First-principles data

* ordered Ga0.25Al0.75P (space group P-43m), Na dopant on an Al site (Na_Al), ordered phase of the alloy: DD-RSH-CAM lowest value of q among the stable charge states -2 e
* zinc-blende InAs, interstitial Co atom (Co_i): HSE (remark: a lower state may be missing; a further charge may be stable; this method missed its lab check) lowest value of q among the stable charge states 0.00 e
* sphalerite-type CdTe, interstitial Mo atom (Mo_i): r2SCAN+rVV10 with HSE06 band edges (remark: a lower state may be missing; a further charge may be stable) lowest value of q among the stable charge states 0.00 e